{"compound": "clean TiN(100)", "system": "trimethylindium adsorbed on a full inhibitor layer of aniline (bound by aniline → C6H6N* + ½ H2; 4.5 per nm²), less one molecule per cell,, simulation cell cross-section 1.78 nm²", "method": "optB88-vdW//r²SCAN+rVV10", "remark": "not checked against measurements", "adsorption energy of the intact molecule, negative when bound [eV]": -1.06}
{"compound": "amorphous HfO2 with 6.7 OH per nm², carrying the product of O-H* + MoO2Br2 → O-MoO2Br* + HBr", "system": "H2 adsorbed, simulation cell cross-section 1.19 nm²", "method": "r²SCAN+rVV10", "remark": "one patch of a glass that a learned potential made", "shortest distance from the molecule's H to the surface's Hf [Å]": 2.93, "adsorbate net charge from Bader analysis [e]": 0.00}
{"compound": "amorphous SiO2 with 4.1 OH/nm²", "system": "reaction O-H* + RuCpEt(CO)2 → O-RuEt(CO)2* + CpH (RuCpEt(CO)2 = dicarbonyl(cyclopentadienyl)(ethyl)ruthenium) at a full inhibitor layer of bis(dimethylamino)dimethylsilane (bound by SiMe2(NMe2)2 + H* → SiC4H12N* + C2H7N; 2.1 per nm²), simulation cell cross-section 1.45 nm²", "method": "ωB97M-V//r²SCAN+rVV10", "remark": "not checked against measurements; one patch of a glass that a learned potential made; the slab has a lower form", "reaction energy with the products still adsorbed, referenced to the separated reactants [eV]": 1.40}
{"compound": "a-MoO3 surface (4.1 OH nm⁻²) representing the native oxide of molybdenum", "system": "reaction O-H* + Ru(tmm)(CO)3 → O-Ru(CO)3(tmm·H)* (Ru(tmm)(CO)3 = tricarbonyl(trimethylenemethane)ruthenium) at a full inhibitor layer of bis(dimethylamino)dimethylsilane (bound by SiMe2(NMe2)2 + H* → SiC4H12N* + C2H7N; 2.0 per nm²), simulation cell cross-section 1.46 nm²", "method": "HSE06-D3(BJ)//r²SCAN+rVV10", "remark": "not checked against measurements; a structure isn't fully relaxed; from a constrained structure, not a true saddle; one patch of a glass that a learned potential made", "transition-state energy referenced to the reactants at infinite separation [eV]": 1.27, "activation barrier from the adsorbed state [eV]": 1.81, "change in transition-state energy on inhibition, inhibited minus uninhibited, most favourable site on each surface [eV]": 1.29}
{"compound": "Cu(110) (clean surface)", "system": "tricarbonyl(trimethylenemethane)ruthenium adsorbed on a full inhibitor layer of (dimethylamino)trimethylsilane (bound by SiMe3(NMe2) → SiC5H14N* + ½ H2; 1.9 per nm²), less one molecule per cell,, simulation cell cross-section 1.08 nm²", "method": "optB88-vdW//r²SCAN+rVV10", "remark": "not checked against measurements", "adsorption energy of the intact molecule, negative when bound [eV]": -1.46}
{"compound": "bare W(110)", "system": "reaction [C4H9S]* + SiH(NMe2)3 → NMe2* + [C4H9S]SiH(NMe2)2 (SiH(NMe2)3 = tris(dimethylamino)silane) at a full inhibitor layer of butanethiol (bound by BuSH → C4H9S* + ½ H2; 6.1 per nm²), less one molecule per cell,, 1.48 nm² cell, gas at 10 Pa", "method": "transition-state theory on rev-vdW-DF2//r²SCAN+rVV10", "remark": "not checked against measurements; from a constrained structure, not a true saddle; the final products' energy is unknown; the reference layer relaxed to a lower form; with estimated vibrations", "log10 of the site-normalised net rate (s⁻¹) at 150 °C, parallel reactions not considered": -54.9, "log10 of the site-normalised net rate (s⁻¹) at 250 °C, parallel reactions not considered": -45.2, "log10 of the site-normalised net rate (s⁻¹) at 350 °C, parallel reactions not considered": -38.6}
{"compound": "distorted cubic TaN(100), bare", "system": "reaction Ta(NMe2)5 → Ta(NMe2)4* + NMe2* (Ta(NMe2)5 = pentakis(dimethylamido)tantalum) at a full inhibitor layer of aniline (bound by aniline → C6H6N* + ½ H2; 3.9 per nm²), in-plane cell area 1.54 nm², pressure of the gas 10 Pa", "method": "transition-state theory on rev-vdW-DF2//r²SCAN+rVV10", "remark": "not checked against measurements; a structure isn't fully relaxed; from a constrained structure, not a true saddle; its electronic state is in doubt; the ideal slab's distortion is peculiar to this cell; with estimated vibrations", "Arrhenius activation energy of the surface reaction starting from the adsorbed state at 250 °C [eV]": 6.66, "common logarithm of the forward reaction rate coefficient (per second, from the adsorbed state) at 250 °C": -53.9, "log10 of the reaction probability at 250 °C": -68.9}
{"compound": "Ru(0001) (clean surface)", "system": "reaction [C5H14NSi]* + HfCp2Me2 → Me* + [C5H14NSi]Hf(C5H5)2Me* (HfCp2Me2 = bis(cyclopentadienyl)dimethylhafnium) at a full inhibitor layer of (dimethylamino)trimethylsilane (bound by SiMe3(NMe2) → SiC5H14N* + ½ H2; 1.9 per nm²), less one molecule per cell,, simulation cell cross-section 1.57 nm²", "method": "r²SCAN+rVV10", "remark": "not checked against measurements; from a constrained structure, not a true saddle", "transition-state energy referenced to the reactants at infinite separation [eV]": 1.07, "activation barrier from the adsorbed state [eV]": 2.70}